DFT results

According to SG4, a (0001)-oriented surface of Ir (#166) (13.3 Å slab) (remark: doubtful: it includes the strain energy of another functional's geometry) has a surface energy of 2.63 J/m2.

According to r2SCAN+D3(BJ), a neutral missing Se atom (site 7 of 9) in ordered PtSe1.8Te0.2 (#156) (supercell of 45 atoms) has a mean outward shift of the defect site's first shell of neighbours of -0.010 Å and a largest shift of a host atom of 0.150 Å.

At the PBEsol level, Mn (#166) shows a density of states within about 0.2 eV of the Fermi level of 1.378 states/eV per atom and a mean Fermi velocity of 2.954 10⁵ m/s.

According to r²SCAN, KInP (#2) has a computed band gap of 0.92 eV.

At the r²SCAN level, In replacing Al (site 2 of 4) in ordered Ba0.25Ca0.75Al2 (#8) (1 out of 24) shows a lattice constant a of 9.956 Å, a lattice constant b of 5.737 Å, a lattice constant c of 10.06 Å, a mean distance from the doped site to its 6 nearest neighbours of 2.914 Å and a change in volume per atom of 1.005 %.

According to r²SCAN, a neutral missing Rh atom in CaRhCu4 (#216) (24-atom host supercell, chemical potentials taken from the elemental phases) has a formation energy of 0.91 eV.

According to r²SCAN, a neutral Ge antisite on the Cl site (site 2 of 2) in Li2PbGeCl6 (#146) (supercell of 40 atoms) has a net spin moment of the cell of 1 μB and a largest spin moment on one atom of 0.288 μB.

At the mBEEF level, SrI2 (#166) shows a computed band gap of 4.64 eV.

At the rev-vdW-DF2 level, Ni replacing Bi (next to 3 S) in sulphotsumoite (Bi3Te2S) (1 out of 18) (remark: doubtful: it includes the strain energy of another functional's geometry) shows a substitution energy of 1.67 eV.

According to HSE06, a neutral missing Mn atom in Ti2Mn3Si (#194) (36-atom host supercell, chemical potentials taken from the elemental phases) (remark: doubtful: it includes the strain energy of another functional's geometry) has a formation energy of 0.64 eV.

At the r²SCAN level, a (101)-oriented surface of Fe2Si (#123) (10.5 Å slab) (remark: doubtful) shows a work function of 4.41 eV.

According to SOGGA11, a neutral Ti vacancy in TiAu2Sn (P4/mmm) (32-atom cell) has a density of states within about 0.4 eV of the Fermi level of 0.682 states/eV per atom.